Computed values

(CH3)3CN elimination from Mo((CH3)3CN)2(N(CH3)2)2* to Mo((CH3)3CN)(N(CH3)2)2* + (CH3)3CN* on Mo(110) with a CO precoverage of 4.6 per nm², supercell area of 1.75 nm² by harmonic transition-state theory on rev-vdW-DF2 (remark: this method missed its lab check on clean surfaces' barriers; may be too fast, as any rise to the separated fragments isn't counted) => log₁₀ of the forward rate constant k_f (s⁻¹) at 200 °C 5.5, log₁₀ of the forward rate constant k_f (s⁻¹) at 300 °C 6.9, log₁₀ of the forward rate constant k_f (s⁻¹) at 400 °C 7.8